First-principles data

With r²SCAN, we obtain for a Zn atom (bonded to 4 O; 2.46 Å from the defect) at interstitial H (charge +1; as a hydroxyl; nearest metals Ga at 2.4 Å, Ga at 2.4 Å, Zn at 2.5 Å, Zn at 2.6 Å and Zn at 2.9 Å) in amorphous Ga-Zn-O with Ga:Zn = 1:1 (remark: such values missed their lab check; a learned potential made the glass) an electric quadrupole interaction constant C_Q(⁶⁷Zn) of -24.6 MHz and an electric-field-gradient (EFG) asymmetry η of 0.46. With rev-vdW-DF2, we obtain for an ordered monolayer of the alcohol C4H10O (R-OH → RO* + ½ H2, R = butyl) on bare Au(111) (4.58 molecules per nm², 1 per cell) (remark: this kind of calculation missed its lab check; without the herringbone reconstruction) a z_max(molecules) − z_max(uncoated surface), excluding H atoms of 5.6 Å. Calculations on As on O's site in tetragonal PbTiO3 [P4mm] (on the 1b site with 1 Ti neighbours at a mean 1.76 Å) with HSE (remark: an unsure finite-size correction; the host's gap is unsure; not checked against measurements) yield a transition level ε(7+/5+) measured from the VBM of 0.61 eV and a transition level ε(7+/5+) measured down from the CBM of 2.51 eV. Calculations on an ordered monolayer of the amine C10H6F17N (R-NH2 → RNH2*, R = 1H,1H,2H,2H-perfluorodecyl) on unmodified nickel (111) with optB88-vdW on rev-vdW-DF2 geometries (remark: this kind of calculation missed its lab check) yield an energetically most favorable coverage on a per-molecule basis (out of 2.4, 2.75 and 3.21) of 2.40 molecules/nm². With RPBE//rev-vdW-DF2, we obtain for Si(CH₃)₂ adsorbed on Al/Cu-terminated η2-CuAl (001) (b < c < a axis convention) (remark: the same calculation in rev-vdW-DF2 missed its lab check) a ΔE_f (vs. CH₄(g), SiH₄(g), H₂(g)) of 0.75 eV. With HSE, we obtain for a near-interface V_As at the cation-terminated In₀.₅Ga₀.₅As(001)/Al₂O₃ interface (7.9 Å into the In0.5Ga0.5As from interface 1, the upper cation-terminated (001) face of In0.5Ga0.5As against Al2O3, at a site bonded to 2 Ga + 2 In) (remark: one site in one model; one charge is only metastable; not converged with the cell's size; this method missed its lab check) a thermodynamic transition level ε(0/-1) relative to the valence band maximum of amorphous Al₂O₃ of 3.09 eV, an E_CBM(a-Al₂O₃) − ε(0/-1) of 2.35 eV, a -1/-2 trap level above the In₀.₅Ga₀.₅As valence band edge of 1.15 eV, an E_C − E_t (-1/-2, In₀.₅Ga₀.₅As) of -0.63 eV, a thermodynamic transition level ε(-1/-2) relative to the valence band maximum of amorphous Al₂O₃ of 3.56 eV and an E_CBM(a-Al₂O₃) − ε(-1/-2) of 1.88 eV. With r²SCAN ΔSCF on r²SCAN+rVV10 geometries, we obtain for an F atom (bonded to 3 Ta of the surface) of reacted HF (split into F (on Ta) and H (on Ta)) on Ta(110) (clean surface) (coverage 0.81 per nm²) (remark: its lab check passed, but had no case like this; other products may be lower) a BE(F 1s) relative to the Fermi edge with single-line experimental calibration of 685.34 eV. Calculations on barium substituting for hafnium complexed with tungsten substituting for hafnium (Ba(Hf)–W(Hf)) in monoclinic HfO₂ (in its lowest form at each charge) with HSE (remark: the supercell may bias an open shell's anisotropy; its two charges lie on unlike sites or axes; not checked against measurements) yield a Fermi level above E_V at which the stable charge state changes between 0 and -1, for a hydrostatic volume change of -1.5% of 3.517 eV, a Fermi level above E_V at which the stable charge state changes between 0 and -1, for a hydrostatic volume change of +1.5% of 3.388 eV, an ε(0/-1) − E_VBM at -2% biaxial (001) strain of 3.558 eV, an ε(0/-1) − E_VBM at +2% biaxial (001) strain of 3.463 eV, a thermodynamic transition level ε(0/-1) relative to the valence band maximum, uniaxial stress along [100] giving -1% strain of 3.458 eV and a thermodynamic transition level ε(0/-1) relative to the valence band maximum, uniaxial stress along [100] giving +1% strain of 3.415 eV.